PbAg₂GeO₄ (I222) / mBEEF / median of the energy distribution of optical transitions 5.452 eV
Ba₂OTe (P4/nmm), under biaxial strain of -2% in the (001) plane / rSCAN / median of the energy distribution of optical transitions 5.919 eV
orthorhombic calcium zirconate (Pnma), uniaxial [010] strain of -1.6% / r2SCAN / median of the energy distribution of optical transitions 8.823 eV / energy relative to the unstrained structure 2.894 meV per atom / uniaxial stress (+ tensile, − compressive) -4.247 GPa
Cs6OSe2 (P-3m1), at 0.5 GPa / PBEsol / median of the energy distribution of optical transitions 5.139 eV
krypton (Kr) (Fm3̄m) / HSE06+BSE / median of the energy distribution of optical transitions 10.10 eV
CaSF6 (C2/m) / HSE06+BSE / median of the energy distribution of optical transitions 8.487 eV
ordered CsAl₀.₅Ga₀.₅C₂O₆ (P1̄) / PBEsol / median of the energy distribution of optical transitions 12.01 eV
cesium tin bromide (CsSnBr₃) (P4/mbm) / TASK / median of the energy distribution of optical transitions 5.434 eV